Calculated properties

Formula, Space group, System, Theory, Remark, Result
reactant complex (RC) of the silylation ScCl3(g) + Si2H6(g) → Sc(SiH3)Cl2(g) + SiH3Cl(g), -, singlet spin state, ωB97X-D3(BJ), -, d(Si–Cl) for the bond formed by the reaction 3.51 Å; Si-Cl Mayer bond order (bond formed by the reaction) 0.03
loss of SiH3 from cyclo[C(CH2CH3)(SiH3)CHCHCHCH](a) to give EtCp(a) + SiH3(a) on CoSi2 (Si-terminated (111) surface), -, -, r²SCAN+rVV10//rev-vdW-DF2, the same calculation in rev-vdW-DF2 missed its lab check, activation energy from the adsorbed reactant 0.69 eV; transition-state energy relative to the gas-phase reactant 0.06 eV
gas-phase dissociation Ti(NHMe)4 → Ti(NHMe)3 + NHMe, -, -, ωB97M-V//ωB97X-D3(BJ), not checked against measurements, D_0 3.36 eV
dissociation of adsorbed BH2F into adsorbed BH2 and F on Ru(0001), -, -, optB88-vdW//rev-vdW-DF2, the same calculation in rev-vdW-DF2 missed its lab check; a bond is so stretched that an adsorbate may be little more than its pieces, activation energy from the adsorbed reactant 1.32 eV
chlorine transfer from adsorbed SiCl2I2 to the Si-terminated (10-11) surface of hexagonal MoSi2 to form adsorbed SiClI2, -, -, harmonic transition-state theory on RPBE//rev-vdW-DF2, the surface itself rearranges; an earlier saddle may be higher, log10 of the reverse reaction rate per site in s⁻¹ at unit coverages and 300 °C 2.0
Ge-Ge bond oxidation by aqueous peracetic acid (Ge cluster model GeH(GeH3)F-GeH3), -, "explicit solvation by 3 extra waters, 1 molar etchant, oxidation in more than one elementary step", ωB97M-V/SMD//B3LYP-D4, "this method missed its lab check; in ωB97M-V/SMD it lies below a neighboring minimum, so is no barrier from that side", "G_rel of the 1st TS (Ge–O formation with 2-fold H transfer, 25 °C, separated reactants as reference) 59.9 kJ/mol"
pre-reaction complex of the gas-phase ligand exchange SnCl2 + Al(CH3)3 → Sn(CH3)Cl + Al(CH3)2Cl, -, singlet spin state, r²SCAN-D4//ωB97X-D3(BJ), not checked against measurements, enthalpy at 298 K with respect to the infinitely separated reactants -24.9 kJ/mol
amorphous Ga-Zn oxide (Ga:Zn = 1:2), -, "Zn atom (neighbours O at 2.05, 2.06, 2.09 and 2.12 Å; H at 1.64 Å; nearest metal Ga at 2.81 Å; 1.64 Å from the defect) at interstitial H (charge -1; as H on metal; nearest metals Zn at 1.6 Å, Zn at 1.8 Å, Ga at 2.8 Å, Ga at 2.9 Å and Ga at 3.1 Å)", HSE06 on r²SCAN geometries, "such values missed their lab check; a learned potential made the glass; usually not the lowest form at this charge; the sign means little, as η is near 1", nuclear quadrupole coupling constant C_Q of ⁶⁷Zn -23.2 MHz; EFG asymmetry parameter η 0.86
amorphous ternary oxide containing indium and gallium in a mole ratio of 1 to 1, -, "In atom (bonded to 6 O at 2.13 to 2.24 Å), defect-free quenched configuration #1", LAK on r²SCAN geometries, "such values missed their lab check, which had only other elements; a learned potential made the glass", nuclear quadrupole interaction constant C_Q(¹¹⁵In) -63 MHz
the gas-phase oxidative addition Ru(tmm)(CO)2 + CH3CH2I → Ru(C2H5)(tmm)I(CO)2, -, tmm: trimethylenemethane, transition-state theory with Eckart tunneling on PW6B95-D3(BJ)//ωB97X-D3(BJ), the same calculation in ωB97M-V missed its lab check on rates; may be far slower at low pressure; backside and radical paths weren't searched, log10 of the high-pressure-limit rate constant (cm³ molecule⁻¹ s⁻¹) at 100 °C -23.2; log10 of the high-pressure-limit rate constant (cm³ molecule⁻¹ s⁻¹) at 200 °C -21.5; log10 of the high-pressure-limit rate constant (cm³ molecule⁻¹ s⁻¹) at 300 °C -20.4; log10 of the high-pressure-limit rate constant (cm³ molecule⁻¹ s⁻¹) at 400 °C -19.6
the gas-phase dissociative ionization e⁻ + RuCpMe → RuCp + CH3⁺ + 2 e⁻, -, -, ωB97M-V//ωB97X-D3(BJ), not checked against measurements, thermodynamic energy threshold E_thr at 0 K 12.61 eV
LuMo6Se8, R-3, r2SCAN structure, HSE06 hybrid DFT, -, "resistivity–mean free path product for transport along a, constant-λ approximation 98.3 ×10⁻¹⁶ Ω m²; ρ₀λ product along c (constant mean free path approximation) 25.8 ×10⁻¹⁶ Ω m²; resistivity times electron mean free path (same λ for all states, from the directional mean of the conductivity) 50.8 ×10⁻¹⁶ Ω m²"
"aniline adsorbed on Si(110), with one H on each top Si atom", -, "adsorbed without dissociation, 0.80/nm²", r²SCAN+rVV10, -, "surface preparation energy (distortion to the adsorption geometry) 0.01 eV; energy cost of distorting the adsorbate from its free geometry to its adsorbed geometry 0.00 eV; interaction energy between the deformed adsorbate and the deformed surface -0.50 eV; E_ads,nl (nonlocal dispersion part of the adsorption energy) -0.30 eV"
amorphous In-Ga-Zn oxide (In:Ga:Zn = 4:2:3), -, "O atom (bonded to 3 In and 1 Ga; 3.94 Å from the defect) (the lower in coupling of 2 such) at an O vacancy holding two H (charge +2; as one H on metal and a hydroxyl; the missing O was bonded to 4 In; nearest metals In at 2.1 Å, In at 2.3 Å, In at 2.6 Å, In at 2.6 Å and In at 3.3 Å)", LAK on r²SCAN geometries, such values missed their lab check; a learned potential made the glass, nuclear quadrupole coupling constant C_Q of ¹⁷O -1.72 MHz
gaseous Cu(dmamp), -, dmamp: 1-dimethylamino-2-methyl-2-propoxo, ωB97M-V//PBE0-D3(BJ), -, "ground-state spin multiplicity, M = 2S + 1 1"
polar orthorhombic (Pca21) HfO2 with Sc on 3.12% of the cation sites and Nb on 3.12% of the cation sites, -, "stress-free, one quasi-random Hf30ScNbO64 cell, single domain, axis 1 the long one and 3 along the polarization as counted from fluorite", HSE06 hybrid DFT, not checked against measurements, elastic modulus C44 98 GPa; elastic modulus C55 90 GPa; elastic modulus C66 134 GPa